DFT results

## CsTaOCl4 (C2)
r²SCAN+rVV10 results
electron mass (at 8° from the normal to the ab plane): 1.3 m_e
electron mass (along b): 3.5 m_e
electron mass (at 8° from a): 8.5 m_e